First-principles data

Sc3Ti3FeSb2 in P-62m by PBEsol → electronic density of states near the Fermi level (within about 0.4 eV) 1.114 states/eV per atom, spin polarisation near the Fermi level 4.87 %, maximum site-projected spin moment 0.867 Bohr magnetons, MAE (positive for easy axis) -0.012 meV/atom, magnetocrystalline anisotropy energy density (positive for an easy axis) -0.101 MJ/m³, local orbital moment on the most magnetic species 0.022 Bohr magnetons
TaMn2Ge in #123 by PBEsol+DMFT → largest persistent d-electron local moment in the paramagnet 0.546 Bohr magnetons, largest unscreened (instantaneous) d-shell local moment 1.919 Bohr magnetons
NbWIr3Co3 in Amm2, Ni substituting for Co (site 2 of 2), 1 in 12 by HSE06 (remark: doubtful: the cell isn't fully relaxed) → electronic density of states near the Fermi level (within about 0.4 eV) 0.330 states/eV per atom, spin polarisation near the Fermi level 14.11 %, net spin magnetic moment per cell 13.67 Bohr magnetons, maximum site-projected spin moment 2.028 Bohr magnetons
V3Mo5N8 in P2/m, neutral V vacancy (site 1 of 2), 32-atom cell by HSEsol → net spin magnetic moment per cell 0.123 Bohr magnetons, maximum site-projected spin moment 1.672 Bohr magnetons
Pd3In2Sb in #63, (1 1 0) surface plane, 12.2 Å film by optB86b-vdW (remark: doubtful: it includes the strain energy of another functional's geometry) → surface energy 1.09 J/m^2
Ag2Si4Bi5As in P1 by r²SCAN → excess enthalpy over a mechanical mixture of Cc AgSi2As3 and Cc AgSi2Bi3 15.07 meV/atom
Hg4SrZn3O8 in #166 by HSE06 → formation energy per atom -0.99 eV/atom
U2Sb2BiAs in P-4m2 by r²SCAN (remark: doubtful: the cells may be in different spin or electronic states, so their differences needn't come from the stated change) → electronic density of states near the Fermi level (within about 0.4 eV) 0.906 states/eV per atom, spin polarisation near the Fermi level 57.18 %, maximum site-projected spin moment 2.072 Bohr magnetons
Na5Co2S4Br in #107, neutral sodium vacancy (V_Na) (14-fold site), 36-atom cell by HISS → theoretical widest band gap in the vicinity of the Fermi level 2.855 eV, theoretical gap between the highest occupied and lowest unoccupied levels 0.338 eV, net spin magnetic moment per cell 1 Bohr magnetons, maximum site-projected spin moment 2.485 Bohr magnetons
CsLiTeCl6 in #149 by r²SCAN → theoretical band-gap energy 3.38 eV
Pd2Se3 in #60, (0 1 0) surface plane, 13.0 Å film by r²SCAN → work function φ 5.54 eV
Ba2CaB2S6 in #12, (1 0 0) surface plane, 14.9 Å film by PBEsol+D3 → theoretical minimum direct energy gap 1.916 eV
L12 Ni3Ge in Pm-3m, Cd substituting for Ge, 1 in 8 by PBEsol → electronic density of states near the Fermi level (within about 0.4 eV) 0.870 states/eV per atom
NbSn2PtS8 in #10, freestanding sheet, 2 layers by r2SCAN+D3(BJ) → average nearest-neighbor distance 2.434 Å, thickness excluding van der Waals radii 8.613 Å, average spacing between neighboring layers 5.754 Å
Mo3Ga2B2 in #71 by optPBE-vdW (remark: doubtful: it includes the strain energy of another functional's geometry) → excess enthalpy over a mechanical mixture of Immm Mo3B4 and Immm Mo3Ga4 285.0 meV/atom
In5AlAsP5 in #146 by PET-OMAD-S (machine-learned potential) → transverse wave speed cT in a polycrystalline solid 2.552 km s⁻¹, Debye temperature (elastic) 290.4 K
Al4P3As in Pmm2, Pb substituting for Al (next to 4 P), 1 in 16 by LDA (remark: doubtful: the moment doesn't fit the electron count, so bands are partly filled on this k-mesh) → net spin magnetic moment per cell 0.723 Bohr magnetons, maximum site-projected spin moment 0.079 Bohr magnetons
ZrPd6Au2 in #12 by r²SCAN → formation energy per atom -0.44 eV/atom
Ca3Pt2Au in #65, (1 0 0) surface plane, 9.8 Å film by AM05 → work function φ 2.29 eV
Ba2SiSe3S in #4 by MACE-MPA-0 (machine-learned potential) → transverse wave speed cT in a polycrystalline solid 1.732 km s⁻¹, Debye temperature (elastic) 183.4 K
NbV2C2 in #166, (11-20) surface plane, 7.5 Å film by HSE03 → electronic density of states near the Fermi level (within about 0.2 eV) 0.309 states/eV per atom, spin polarisation near the Fermi level 3.44 %, maximum site-projected spin moment 1.050 Bohr magnetons
MgLa3Al in #63, (0 0 1) surface plane, 5.4 Å film by r²SCAN → surface energy 0.78 J/m^2
Sr3MnNi2O9 in P-3m1 by vdW-DF2 (remark: doubtful: it includes the strain energy of another functional's geometry) → excess enthalpy over a mechanical mixture of Pm-3m SrNiO3 and Pm-3m SrMnO3 -8.069 meV/atom
D03 triiron silicide, tungsten substituting for iron (W_Fe) (next to 4 Fe and 4 Si), 1 in 24 by r²SCAN → cell length a 5.656 Å, average of the 8 shortest interatomic distances from the doping site 2.537 Å, ΔV_atom/V_atom 1.889 %
NbNi4 in Imma by PBEsol → Debye temperature (elastic) 424.4 K
Mg2Rh3Si in #65, neutral magnesium vacancy (V_Mg) (next to 4 Mg, 8 Rh and 2 Si), 36-atom cell, from the pure elements by PBEsol → ΔEf 3.02 eV
HgZn5Te6 in #146, arsenic substituting for tellurium (As_Te) (site 2 of 4), 1 in 12 by HSE06 → ΔE_sub 1.66 eV
FeGaGe in #70, (0 1 0) surface plane, 4.3 Å film by HSE06 (remark: doubtful: it includes the strain energy of another functional's geometry) → surface energy 0.81 J/m^2
ZrAuIn in P63mc, (11-20) surface, 4.6 Å film by r2SCAN+SOC → work function φ 4.41 eV
Si3Ge2Sn in #119 by PET-OMAD-S (machine-learned potential) → formation energy per atom 0.06 eV/atom
AgAlSiTe2Se2 in #5 by HSE06 → volume per atom 28.0 Å³/atom
Na2TcI6 in #148, freestanding sheet, 2 layers by vdW-DF3-opt1 → cleavage energy Ecl 0.24 J/m^2